## In2S3 in R-3c, (0001) surface, 6.0 Å film
HSE06@PBE results
CBM depth below vacuum: 4.4 eV

## mixed-valence perovskite CsAuCl₃, neutral Cl_{Au} defect (4-fold site), 30-atom supercell, elemental reference states
DFT-PBEsol results
formation energy E_f: 0.9 eV

## CoPtCu in #156
DFT-PBEsol results
volume: 13 Å³ per atom

## rock-salt HfC in Fm-3m, (001) surface, 7.0 Å film
DFT-PBE results
nearest-neighbor distance averaged over all atoms: 2.279 Å
slab thickness between the outermost nuclei: 4.632 Å
shortest interatomic distance: 2.241 Å

## InGa₅As₆ in #25
DFT-PBEsol results
lattice parameter along the a axis: 4.065 Å
lattice constant b: 12.22 Å
lattice parameter c: 5.748 Å

## Ta₂Nb₄O₁₅ in #8
WC results
remark: doubtful: it includes the strain energy of another functional's geometry
ΔE_f: -2.7 eV atom⁻¹

## CdZnCl₄ in #12, free-standing 2D crystal, 1-layer
PBEsol+D3(BJ) results
ΔE_f: -1.2 eV atom⁻¹

## NbW2Si6 in C2/m
PET-OMAD-S (machine-learned potential) results
bulk modulus B_0: 196 GPa

## MgS in #186, (10-10) surface plane, slab thickness = 6.9 Å
SevenNet-0 (machine-learned potential) results
E_surf: 0.6 J/m2

## Al₄P₂AsSb in #8, (010) surface plane, slab thickness = 6.1 Å
DFT-PBE results
E_surf: 0.7 J/m2

## MgZnO₂ in #123, (110) surface plane, slab thickness = 8.5 Å
DFT-PBEsol results
ionisation energy: 4.6 eV

## MoSeTe in #8
DFT (LDA) results
volume: 22 Å³ per atom